Computed values

| Formula | Symmetry | Case | Functional | Remark | Formation energy [eV] |
|---|---|---|---|---|---|
| TiMoCo6 | P-6m2 | neutral H interstitial, 24-atom cell, from the pure elements | r²SCAN+rVV10 | - | 0.03 |
| Mg$_3$Sb$_2$ | C2/m, #12 | neutral Sb interstitial, in-plane strain: -2% biaxial, plane: (10$\bar{1}$0), cell size: 30 atoms, μ_Mg at the Mg-rich limit | PBE+D3(BJ) | doubtful: it includes the strain energy of another functional's geometry | 3.17 |
| MgSrBaTeO$_6$ | F$\bar{4}$3m, #216 | neutral vacancy on the Te sublattice, 40-atom cell, μ$_i$ = μ$_i$(pure element) | SCAN | doubtful: it includes the strain energy of another functional's geometry | 13.89 |
| SnGe4STe4 | Cm | neutral Ge vacancy (site 1 of 4), 30-atom cell, from the pure elements | r2SCAN | - | 0.53 |
| ScYN$_2$ | P$\bar{1}$, #2 | neutral vacancy on the N sublattice (next to 2 Sc and 4 Y), 24-atom cell, μ$_i$ = μ$_i$(pure element) | LDA | - | 3.88 |
| NbPBr | P-6m2 | neutral Nb vacancy (next to 6 Br), under -0.75% of biaxial strain in the (0001) plane, 24-atom cell, from the pure elements | PBE+D3(BJ) | - | 0.73 |
| HfTi2GeO8 | Cmm2 | neutral O vacancy (site 1 of 4), 24-atom cell, from the pure elements | MACE-MPA-0 (machine-learned potential) | - | 3.80 |
| ordered Ba$_{0.5}$Sr$_{0.5}$TiO$_3$ | R3m, #160 | neutral vacancy on the Sr sublattice, 40-atom cell, μ$_i$ = μ$_i$(pure element) | revPBE | doubtful: it includes the strain energy of another functional's geometry | 8.31 |
| In2GaAlN4 | Pm | neutral H interstitial, 32-atom cell, from the pure elements | PBE | - | 1.43 |
| SnGeCSi$_5$ | P1, #1 | neutral Ge antisite on the C site, 32-atom cell, μ$_i$ = μ$_i$(pure element) | r2SCAN | - | -1.46 |
| MnS | R-3m | neutral B interstitial, 28-atom cell, Mn-rich | r2SCAN | doubtful: it includes the strain energy of another functional's geometry | 4.80 |
| Al$_2$InSb$_3$ | I$\bar{4}$m2, #119 | neutral Sb antisite on the Al site, 30-atom cell, μ$_i$ = μ$_i$(pure element) | r2SCAN | doubtful | 1.79 |
| NbTa$_2$TiC$_4$ | R3m, #160 | neutral vacancy on the Nb sublattice, 32-atom cell, μ$_i$ = μ$_i$(pure element) | PBE | - | 5.20 |
| CdSrNa$_2$Sb$_2$ | Pmc2$_1$, #26 | neutral vacancy on the Cd sublattice, 24-atom cell, μ$_i$ = μ$_i$(pure element) | r²SCAN+rVV10 | doubtful: it includes the strain energy of another functional's geometry | 2.00 |
| GaZn$_2$Zr | P4/mmm, #123 | neutral Zn antisite on the Ga site, 32-atom cell, μ$_i$ = μ$_i$(pure element) | PBEsol | doubtful | 0.67 |
| Hf2TiCN2 | P-3m1 | neutral N vacancy, 24-atom cell, from the pure elements | PET-OMat-S (machine-learned potential) | - | 3.14 |
| GaAlO3 | P1 | neutral Ga vacancy (6-fold site), 30-atom cell, from the pure elements | MACE-MPA-0 (machine-learned potential) | - | 9.64 |
| GaMoMg$_{14}$ | Amm2, #38 | neutral vacancy on the Mg sublattice (site 4 of 7), 32-atom cell, μ$_i$ = μ$_i$(pure element) | LDA | doubtful: it includes the strain energy of another functional's geometry | 0.82 |
| Ga$_3$As$_2$Sb | P3m1, #156 | neutral F interstitial defect, 36-atom cell, μ$_i$ = μ$_i$(pure element) | SevenNet-0+D3(BJ) (machine-learned potential) | - | -1.97 |
| ordered Ge$_{0.5}$Si$_{2.5}$N$_4$ | Pm, #6 | neutral N interstitial, 42-atom cell, μ$_i$ = μ$_i$(pure element) | SevenNet-0 (machine-learned potential) | - | 4.34 |
| antiperovskite TlY$_3$C | - | neutral Y antisite on the Tl site, 40-atom cell, μ$_i$ = μ$_i$(pure element) | PBEsol | - | 3.43 |
| ordered Cd$_{0.2}$Hg$_{0.8}$S | I$\bar{4}$m2, #119 | neutral vacancy on the S sublattice (site 3 of 3), 30-atom cell, μ$_i$ = μ$_i$(pure element) | PBEsol | - | 1.95 |
| AlGaSr | P$\bar{6}$m2, #187 | neutral vacancy on the Sr sublattice, 24-atom cell, μ$_i$ = μ$_i$(pure element) | PBEsol | - | 3.33 |
| Al$_2$InN$_3$ | P3m1, #156 | neutral vacancy on the Al sublattice (site 4 of 4), 48-atom cell, μ$_i$ = μ$_i$(pure element) | WC | doubtful: it includes the strain energy of another functional's geometry | 8.20 |